Computed values

When (001)-oriented polar orthorhombic Hf0.5Zr0.5O2 (space group Pca2_1) between short-circuited titanium-terminated TiN(111) electrodes (8 cation planes thick, ordered alloy, rock-salt TiN strained to fit the film, abrupt single-domain model, polarization counted from cubic fluorite, polarized from bottom to top, with one added H atom between cation planes 6 and 7 from the bottom, one per 79 Å², neutral cell) is calculated with spin-polarized r²SCAN+rVV10 on geometries relaxed without spin (remark: not checked against measurements; the film became distorted at an interface), the raw formation energy of an added H atom with respect to H2 at 0 K is -0.26 eV.